thermal ALD cycle MoO2Br2 / purge / B2H6 / purge for Mo on Mo(321), doses: 10 Pa for 2 s then 100 Pa for 10 s, with 5 s purges by a mean-field microkinetic model on r2SCAN+rVV10//rev-vdW-DF2 (worse than guessing on published processes) (remark: this model missed its lab check; every site acts as a step edge in the model; saturation is unsure, as dense layers rebuild the surface; no growth of Mo, with solid B6O favoured; that may be false, as this functional puts deposition too far uphill; not yet steady) → net Mo growth per cycle (200 °C) 0.00 atoms/nm²